According to transition-state theory on r2SCAN+rVV10, tetrakis(ethylmethylamido)hafnium adsorbed on a full inhibitor layer of ethanol (bound by EtOH + OH* → C2H5O* + H2O; 5.9 per nm²), less one molecule per cell, on a-HfO2 (6.7 OH/nm²) (A = 1.19 nm², P = 10 Pa) (remark: not checked against measurements; crowded by its periodic images; one patch of a glass that a learned potential made; with estimated vibrations) has a base-10 logarithm of the equilibrium fractional coverage of the intact adsorbate at 250 °C, without reactions of -8.0.
At the transition-state theory on optB88-vdW//r2SCAN+rVV10 level, tetrakis(dimethylamido)hafnium adsorbed on a full inhibitor layer of butanoic acid (bound by nPrCOOH → C4H7O2* + ½ H2; 6.1 per nm²) on bare Cu(111) (1.48 nm² cell, gas at 10 Pa) (remark: not checked against measurements; with estimated vibrations) shows a base-10 logarithm of the equilibrium fractional coverage of the intact adsorbate at 250 °C, without reactions of -8.5.
At the transition-state theory on rev-vdW-DF2//r2SCAN+rVV10 level, MoO2Cl2 adsorbed on a full inhibitor layer of pyrrole (bound by pyrrole → C4H4N* + ½ H2; 3.9 per nm²), less one molecule per cell, on TiN(100) (clean surface) (A = 1.78 nm², P = 10 Pa) (remark: not checked against measurements; with estimated vibrations) shows a base-10 logarithm of the equilibrium fractional coverage of the intact adsorbate at 400 °C, without reactions of 0.0.
According to transition-state theory on optB88-vdW//r2SCAN+rVV10, bis(ethylcyclopentadienyl)ruthenium adsorbed on a full inhibitor layer of acetic acid (bound by AcOH + OH* → C2H3O2* + H2O; 3.8 per nm²), less one molecule per cell, on amorphous-like RuO2 layer on Ru(0001) with 3.8 surface OH per nm² (modelling Ru's native oxide) (A = 1.57 nm², P = 10 Pa) (remark: not checked against measurements; a better pose may have been missed; its electronic state is in doubt; one patch of a glass that a learned potential made; the reference layer relaxed to a lower form; with estimated vibrations) has a base-10 logarithm of the equilibrium fractional coverage of the intact adsorbate at 250 °C, without reactions of -4.4.
According to transition-state theory on r2SCAN+rVV10, H2 adsorbed on a full inhibitor layer of octylphosphonic acid (bound by OctPO3H2 + OH* → PC8H18O3* + H2O; 4.1 per nm²) on a-SiO2 (4.1 OH/nm²) (A = 1.45 nm², P = 10 Pa) (remark: this method missed its lab check on layers' densities and losses; one patch of a glass that a learned potential made; the reference surface relaxed to a lower form; the slab has a lower form) has a base-10 logarithm of the equilibrium fractional coverage of the intact adsorbate at 250 °C, without reactions of -8.6.
According to transition-state theory on r2SCAN+rVV10, (cyclopentadienyl)trimethoxohafnium adsorbed on a full inhibitor layer of acetic acid (bound by AcOH → C2H3O2* + ½ H2; 7.4 per nm²), less one molecule per cell, on bare W(110) surface (A = 1.48 nm², P = 10 Pa) (remark: not checked against measurements; with estimated vibrations) has a base-10 logarithm of the equilibrium fractional coverage of the intact adsorbate at 250 °C, without reactions of -10.7.
At the transition-state theory on optB88-vdW//r2SCAN+rVV10 level, H2 adsorbed on a full inhibitor layer of isopropanol (bound by iPrOH → C3H7O* + ½ H2; 3.8 per nm²) on bare Ru(0001) surface (A = 1.57 nm², P = 10 Pa) (remark: r2SCAN+rVV10 missed its lab check on layers' densities and losses; the adsorbed molecule has a nearly broken bond) shows a base-10 logarithm of the equilibrium fractional coverage of the intact adsorbate at 250 °C, without reactions of -8.3.
According to transition-state theory on optB88-vdW//r2SCAN+rVV10, tricarbonyl(trimethylenemethane)ruthenium adsorbed on a full inhibitor layer of pinacolborane (bound by HBpin + H* → BC6H12O2* + H2; 1.7 per nm²) on amorphous Si3N4 film surface with NH2 and NH site densities of 4.3 and 4.3 nm⁻², respectively (A = 1.16 nm², P = 10 Pa) (remark: not checked against measurements; one patch of a glass that a learned potential made; the slab has a lower form; with estimated vibrations) has a base-10 logarithm of the equilibrium fractional coverage of the intact adsorbate at 250 °C, without reactions of -7.2.
At the transition-state theory on r2SCAN+rVV10 level, bis(ethylcyclopentadienyl)ruthenium adsorbed on a full inhibitor layer of (dimethylamino)trimethylsilane (bound by SiMe3(NMe2) → SiC5H14N* + ½ H2; 2.0 per nm²), less one molecule per cell, on bare Rh(111) surface (A = 0.99 nm², P = 10 Pa) (remark: not checked against measurements; crowded by its periodic images; r2SCAN+rVV10's magnetism here may be an artefact; with estimated vibrations) shows a base-10 logarithm of the equilibrium fractional coverage of the intact adsorbate at 250 °C, without reactions of -3.6.
At the transition-state theory on optB88-vdW//r2SCAN+rVV10 level, MoCl5 adsorbed on a full inhibitor layer of (dimethylamino)trimethylsilane (bound by SiMe3(NMe2) → SiC3H9* + C2H6N*; 1.1 per nm²) on Mo(110), with half a layer of O in threefold hollows (2×1) (1.82 nm² cell, gas at 10 Pa) (remark: not checked against measurements; with estimated vibrations) shows a base-10 logarithm of the equilibrium fractional coverage of the intact adsorbate at 400 °C, without reactions of 0.0.
At the transition-state theory on ωB97M-V//r2SCAN+rVV10 level, MoO2Cl2 adsorbed on a full inhibitor layer of butylphosphonic acid (bound by BuPO3H2 + OH* → PC4H10O3* + H2O; 1.4 per nm²) on amorphous WO3 with an OH density of 4.1 nm⁻², as a model of native W oxide (A = 1.46 nm², P = 10 Pa) (remark: not checked against measurements; one patch of a glass that a learned potential made; with estimated vibrations) shows a base-10 logarithm of the equilibrium fractional coverage of the intact adsorbate at 400 °C, without reactions of -9.5.